Simulation summary

Calculations on an O atom (bonded to 4 In at 2.11 to 2.44 Å) in amorphous In-Ga-Zn oxide (In:Ga:Zn = 10:1:1) (defect-free, quenched sample 3) with HSE06 on r²SCAN geometries (remark: such values missed their lab check; a learned potential made the glass) yield a quadrupole coupling C_Q of ¹⁷O of 2.35 MHz.
With HSE06 on r²SCAN geometries, we obtain for an O atom (bonded to 2 In, 1 Ga and 1 Zn at 1.88 to 2.39 Å) in amorphous phase of In-Ga-Zn-O with 3:1:2 cation stoichiometry (quenched sample no. 5, free of defects) (remark: such values missed their lab check; a learned potential made the glass) a quadrupole coupling C_Q of ¹⁷O of 3.73 MHz.
Calculations on an O atom (bonded to 4 Zn; 3.27 Å from the defect) (the lower in coupling of 2 such) at an O vacancy (charge +2; the missing O was bonded to 4 Zn; nearest metals Zn at 1.9 Å, Zn at 2.3 Å, Zn at 2.3 Å, Zn at 2.6 Å and Zn at 3.1 Å) in amorphous ternary oxide containing indium and zinc in a mole ratio of 1 to 5 with r2SCAN (remark: such values missed their lab check; a learned potential made the glass) yield a quadrupole coupling C_Q of ¹⁷O of -1.90 MHz and a field-gradient asymmetry η of 0.68.
Calculations on an O atom (bonded to 1 In, 1 Ga and 2 Zn; to 1 In, 1 Ga and 1 Zn without the defect; 3.48 Å from the defect) at interstitial H (charge -1; as a hydroxyl; nearest metals Zn at 2.7 Å, In at 2.7 Å, Ga at 3.0 Å, Ga at 3.1 Å and In at 3.2 Å) in amorphous InGaZnO4 of low density (5.24 g/cm³) with r2SCAN (remark: such values missed their lab check; a learned potential made the glass; metals trap two of the electrons, and in HSE06 such forms are almost never as stable as charge +1; includes a lasting rearrangement of the glass) yield a quadrupole coupling C_Q of ¹⁷O of 3.21 MHz and a field-gradient asymmetry η of 0.44.
With r2SCAN, we obtain for an O atom (bonded to 4 Zn; 3.73 Å from the defect) at interstitial H (charge -1; as a hydroxyl; nearest metals Zn at 2.5 Å, Zn at 2.5 Å, Zn at 2.5 Å, Zn at 2.6 Å and Zn at 3.1 Å) in amorphous phase of In-Ga-Zn-O with 1:1:4 cation stoichiometry (remark: such values missed their lab check; a learned potential made the glass; metals trap two of the electrons, and in HSE06 such forms are almost never as stable as charge +1) a quadrupole coupling C_Q of ¹⁷O of 2.33 MHz and a field-gradient asymmetry η of 0.27.
Calculations on an O atom (bonded to 3 In; 3.87 Å from the defect) at interstitial H (charge +1; as a hydroxyl; nearest metals In at 2.5 Å, In at 2.6 Å, In at 2.8 Å, In at 2.9 Å and In at 2.9 Å) in amorphous ternary oxide containing indium and gallium in a mole ratio of 3 to 1 with LAK on r²SCAN geometries (remark: such values missed their lab check; a learned potential made the glass) yield a quadrupole coupling C_Q of ¹⁷O of 5.45 MHz.
With r2SCAN, we obtain for an O atom (bonded to 3 Zn; to 1 Ga and 3 Zn without the defect; 2.40 Å from the defect) at an O vacancy (charge +2; the missing O was bonded to 2 Ga and 2 Zn; nearest metals Ga at 1.8 Å, Zn at 2.3 Å, Zn at 2.6 Å, Ga at 2.6 Å and Zn at 3.0 Å) in amorphous ternary oxide containing gallium and zinc in a mole ratio of 2 to 1 (remark: such values missed their lab check; a learned potential made the glass; includes a lasting rearrangement of the glass) a quadrupole coupling C_Q of ¹⁷O of 5.07 MHz and a field-gradient asymmetry η of 0.30.
Calculations on an O atom (bonded to 2 In and 2 Zn; to 1 In and 2 Zn without the defect; 2.81 Å from the defect) at an O vacancy holding one H (charge -1; as H on metal; the missing O was bonded to 2 In and 2 Zn; nearest metals Zn at 2.0 Å, Zn at 2.1 Å, In at 2.1 Å, In at 2.3 Å and In at 3.7 Å) in amorphous phase of In-Ga-Zn-O with 5:1:6 cation stoichiometry with LAK on r²SCAN geometries (remark: such values missed their lab check; a learned potential made the glass; metals trap two of the electrons, and in HSE06 such forms are almost never as stable as charge +1; includes a lasting rearrangement of the glass) yield a quadrupole coupling C_Q of ¹⁷O of -2.07 MHz.